Calculated properties

| crystal | space group | theory | result |
|---|---|---|---|
| N2 Nb3 | R3̄c, rhombohedral | r²SCAN | κ-weighted median phonon MFP (r2SCAN, BTE, 300 K) 110.1 nm; 4ph scattering rate Γ_4ph normalised by the total rate for heat-carrying modes at 300 K (BTE with r2SCAN force constants) 11.1 %; increase in κL from natural abundance to isotopically pure at 300 K in r2SCAN 0.08 % |
| ordered HgSnSb₁.₅P₀.₅ | C2, monoclinic | r2SCAN+rVV10 | κ-weighted median phonon MFP (r2SCAN, BTE, 300 K) 9.0 nm; 4ph scattering rate Γ_4ph normalised by the total rate for heat-carrying modes at 300 K (BTE with r2SCAN force constants) 34.7 % |